Computed values

An O atom (bonded to 3 In and 1 Ga at 1.93 to 2.43 Å) in a-InGaZnO4 at a low density of 5.53 g/cm³ (quenched structure 4, no defects) was studied in LAK on r²SCAN geometries (remark: such values missed their lab check; a learned potential made the glass), where its C_Q (e²qQ/h) of ¹⁷O equals 2.57 MHz.